[transition-state theory on rev-vdW-DF2//r²SCAN+rVV10] amorphous SiO2 with 4.1 OH per nm², carrying the product of O-H* + Mo(PhEt)2 → O-Mo(PhEt)(PhEt·H)*, reaction Mo(PhEt)(PhEt·H)* + H2 → MoH(PhEt)* + PhEt·H2, 10 Pa gas pressure, 1.45 nm² cell (remark: not checked against measurements; a lower path may exist; one patch of a glass that a learned potential made; the precursor's own reaction is doubtful; the slab has a lower form; with estimated vibrations): activation energy of the reaction from the adsorbed state, from the local Arrhenius slope at 250 °C = 0.86 eV, log10 of the surface reaction rate constant relative to the adsorbed state, k in s⁻¹, T = 250 °C = 2.9, decadic logarithm of the reverse reaction rate constant, k in s⁻¹, at 250 °C = 10.7, log10 of the reactive uptake coefficient at 250 °C = -13.9
[transition-state theory on rev-vdW-DF2//r²SCAN+rVV10] bare TiN(100), reaction [C4H7O]* + RuCp2 → C5H5* + [C4H7O]Ru(C5H5)* (RuCp2 = bis(cyclopentadienyl)ruthenium) at a full inhibitor layer of butanal (bound by butanal → C4H7O* + ½ H2; 5.6 per nm²), less one molecule per cell,, 1.78 nm² cell, gas at 10 Pa (remark: not checked against measurements; from a constrained structure, not a true saddle; the constraint may raise the top; with estimated vibrations): activation energy of the reaction from the adsorbed state, from the local Arrhenius slope at 250 °C = 3.55 eV, log10 of the surface reaction rate constant relative to the adsorbed state, k in s⁻¹, T = 250 °C = -21.4, decadic logarithm of the reverse reaction rate constant, k in s⁻¹, at 250 °C = -0.9, log10 of the forward rate per site in s⁻¹ at 250 °C, ignoring the reverse reaction = -30.0
[transition-state theory on optB88-vdW//r²SCAN+rVV10] bare (110) face of molybdenum, reaction Mo(cht)(CO)3 → Mo(cht)(CO)3* (between the inhibitors; Mo(cht)(CO)3 = tricarbonyl(cycloheptatriene)molybdenum) at a full inhibitor layer of (dimethylamino)trimethylsilane (bound by SiMe3(NMe2) → SiC5H14N* + ½ H2; 2.0 per nm²), 10 Pa gas pressure, 1.54 nm² cell (remark: not checked against measurements; from a constrained structure, not a true saddle; the inhibitors move aside, over an unknown barrier; the top may be a constrained point on the way into the layer; with estimated vibrations): activation energy of the reaction from the adsorbed state, from the local Arrhenius slope at 250 °C = 0.39 eV, log10 of the surface reaction rate constant relative to the adsorbed state, k in s⁻¹, T = 250 °C = 6.3, decadic logarithm of the reverse reaction rate constant, k in s⁻¹, at 250 °C = -24.7, log10 of the reactive uptake coefficient at 250 °C = -5.6
[transition-state theory on HSE06-D3(BJ)//r²SCAN+rVV10] amorphous HfO2 with 6.7 OH per nm², reaction O-H* + MoCl5 → O-MoCl4* + HCl at a full inhibitor layer of butylphosphonic acid (bound by BuPO3H2 + OH* → PC4H10O3* + H2O; 3.3 per nm²), 1.19 nm² cell, gas at 10 Pa (remark: not checked against measurements; a higher saddle may lie on the way; an unconfirmed saddle; one patch of a glass that a learned potential made; with estimated vibrations): activation energy of the reaction from the adsorbed state, from the local Arrhenius slope at 400 °C = 0.61 eV, log10 of the surface reaction rate constant relative to the adsorbed state, k in s⁻¹, T = 400 °C = 7.3, decadic logarithm of the reverse reaction rate constant, k in s⁻¹, at 400 °C = 9.3, log10 of the reactive uptake coefficient at 400 °C = -5.1
[transition-state theory on r²SCAN+rVV10] bare Ru(0001), reaction Ru(tmm)(CO)3 → Ru(tmm)(CO)2* + CO* (Ru(tmm)(CO)3 = tricarbonyl(trimethylenemethane)ruthenium) at a full inhibitor layer of N,N-dimethylaniline (bound by PhNMe2 → C8H10N* + ½ H2; 1.9 per nm²), 1.57 nm² cell, gas at 10 Pa (remark: not checked against measurements; from a constrained structure, not a true saddle; the inhibitors move aside, over an unknown barrier; the top may be a constrained point on the way into the layer; with estimated vibrations): activation energy of the reaction from the adsorbed state, from the local Arrhenius slope at 250 °C = 1.13 eV, log10 of the first-order pre-exponential factor for reaction of the adsorbed species in s⁻¹ at 250 °C = 12.5, log10 of the surface reaction rate constant relative to the adsorbed state, k in s⁻¹, T = 250 °C = 1.5, decadic logarithm of the reverse reaction rate constant, k in s⁻¹, at 250 °C = -4.4, log10 of the reactive uptake coefficient at 250 °C = -11.2
[transition-state theory on rev-vdW-DF2//r²SCAN+rVV10] a-Si3N4 with 4.3 NH2/nm² and 4.3 NH/nm², reaction N-H* + HfCl4 → N-HfCl3* + HCl, 10 Pa gas pressure, 1.16 nm² cell (remark: this method missed its lab check on sticking probabilities; its edge-sharing tetrahedra may be unusually reactive; one patch of a glass that a learned potential made; the slab has a lower form): activation energy of the reaction from the adsorbed state, from the local Arrhenius slope at 250 °C = 0.65 eV, log10 of the surface reaction rate constant relative to the adsorbed state, k in s⁻¹, T = 250 °C = 5.8, decadic logarithm of the reverse reaction rate constant, k in s⁻¹, at 250 °C = 12.4, log10 of the reactive uptake coefficient at 250 °C = 0.0
[transition-state theory on rev-vdW-DF2//r²SCAN+rVV10] bare (110) face of tungsten, reaction Mo(cht)(CO)3 → Mo(cht)(CO)2* + CO* (Mo(cht)(CO)3 = tricarbonyl(cycloheptatriene)molybdenum) at a full inhibitor layer of trimethoxy(propyl)silane (bound by Si(nPr)(OMe)3 → SiC5H13O2* + CH2O* + ½ H2; 2.0 per nm²), 10 Pa gas pressure, 1.48 nm² cell (remark: not checked against measurements; from a constrained structure, not a true saddle; the inhibitors move aside, over an unknown barrier; with estimated vibrations): activation energy of the reaction from the adsorbed state, from the local Arrhenius slope at 250 °C = 1.13 eV, log10 of the surface reaction rate constant relative to the adsorbed state, k in s⁻¹, T = 250 °C = -1.2, decadic logarithm of the reverse reaction rate constant, k in s⁻¹, at 250 °C = 1.3, log10 of the forward rate per site in s⁻¹ at 250 °C, ignoring the reverse reaction = -8.7
[transition-state theory on optB88-vdW//r²SCAN+rVV10] amorphous Al2O3 with 7.2×10¹⁴ OH/cm², reaction [C8H17S]* + Mo(CO)6 → [C8H17S]Mo(CO)5* + CO at a full inhibitor layer of 1-octanethiol (bound by OctSH + OH* → C8H17S* + H2O; 4.5 per nm²), 10 Pa gas pressure, 1.11 nm² cell (remark: not checked against measurements; a higher saddle may lie on the way; an unconfirmed saddle; one patch of a glass that a learned potential made; the slab has a lower form; with estimated vibrations): activation energy of the reaction from the adsorbed state, from the local Arrhenius slope at 250 °C = 2.61 eV, log10 of the surface reaction rate constant relative to the adsorbed state, k in s⁻¹, T = 250 °C = -12.9, log10 of the reactive uptake coefficient at 250 °C = -25.2